Calculated properties

scalar-relativistic r2SCAN predicts that an isolated neutral Rh–Xe atom pair (lowest-energy electronic state found) has an energy gap between the two lowest electronic configurations found at 2.6 Å of 0.22 eV.
transition-state theory on rev-vdW-DF2//r2SCAN+rVV10 gives the reaction Ru(PhEt)(Et-chd) → C16H21Ru* + H* (by C-H scission; Ru(PhEt)(Et-chd) = (1-ethyl-1,4-cyclohexadiene)(ethylbenzene)ruthenium) on bare Pt(111) (1.07 nm² cell, gas at 10 Pa) (remark: this method missed its lab check on sticking probabilities; assumes that the H is carried off; crowded by its periodic images; its electronic state is in doubt; the adsorbed molecule has a nearly broken bond; with estimated vibrations) a log₁₀ of the net reaction rate per surface site (s⁻¹) at 150 °C, side reactions ignored of 2.4, a log₁₀ of the net reaction rate per surface site (s⁻¹) at 250 °C, side reactions ignored of 4.0, a log₁₀ of the net reaction rate per surface site (s⁻¹) at 350 °C, side reactions ignored of 4.1 and a log₁₀ of the net reaction rate per surface site (s⁻¹) at 450 °C, side reactions ignored of 4.0.